First-principles data

r²SCAN predicts that the (100) surface plane of calcium zirconium oxide (Ca2Zr3O8) (C2/m) (outermost layer Ca, subsurface 2 O) has an outer atoms move out from slab middle (Ca) of -0.44 Å.
r²SCAN predicts that the (010) surface of Mg(BF4)F (C2/c) (ending in 2 F over B) has an outer atoms move out from slab middle (F) of -0.14 Å.
r2SCAN with HSE06 band edges gives the lead self-interstitial in Pb2B2O5 (P1) (growth conditions most conducive to defect formation) (remark: further charges may be stable) a formation energy with Fermi level at valence band top (charge +2) of -2.41 eV, a formation energy with Fermi level at valence band top (charge +1) of -0.24 eV and a formation energy with Fermi level at valence band top (charge 0) of 2.38 eV.
r2SCAN+U predicts that the (100) surface plane of BiMnGeO5 (C2/c) (outermost layer O, subsurface O and BiMnGeO, from the bulk band edges) has an ionization potential of 6.5 eV.
HSE predicts that Se on S's site in Bi3In4S10 (P-1) (site 2i at 0.37 0.52 0.9) has a transition level above valence band (+2/0) of 0.64 eV and a transition level below conduction band (+2/0) of 0.94 eV.
r2SCAN with HSE06 band edges gives F on O's site in CaWO4 (I41/a) (in the growth that favours it most) a formation energy with Fermi level in mid gap of 0.41 eV.
r2SCAN with HSE06 band edges gives arsenic incorporated on the antimony sublattice in niobium iron antimonide (NbFeSb) (F-43m) (growth conditions most conducive to defect formation) a formation energy with Fermi level at valence band top (charge 0) of 0.52 eV.
r2SCAN+rVV10 gives barium chromium carbide (BaCrC) (P4/nmm) a volume of 22 Å³ per atom.
r2SCAN+rVV10 predicts that the (131) surface of SrAl2SiS6 (C2/c) (ending in S over Sr, from the bulk band edges) has an electron affinity of 3.8 eV.
r2SCAN+rVV10 gives the (100) surface plane of lanthanum gold selenide (LaAuSe2) (Pbcm) (outermost layer a half-occupied layer of Au, subsurface Se) a tensile surface stress averaged over directions of 0.5 N/m.
r2SCAN with HSE06 band edges predicts that a missing aluminum atom in calcium aluminum phosphide (Ca3Al2P4) (C2/c) (growth conditions most conducive to defect formation) (remark: further charges may be stable) has a formation energy with Fermi level in mid gap of 2.01 eV.
r2SCAN+U+rVV10 predicts that the (31-1) surface plane of C6H12CaMnO12 (C2/c) (outermost layer H (out of CH4O), subsurface H, HO (out of HO2), a half-occupied layer of H2O2, O (out of HO2), CH3O (out of CH4O) and O) has a surface energy of 0.3 J/m².